Computed values

Task: estimate the r2SCAN+rVV10 result for Y/Cl co-doped ZrO2 (antipolar o-phase, Pbca, 6.25% Y on cation sites, 3.12% Cl on anion sites) (0 GPa, Zr30Y2O62Cl2 quasirandom supercell, single configuration).
Answer: effective coordination number of Cl 3.2 and mean bond length of Cl 2.524 Å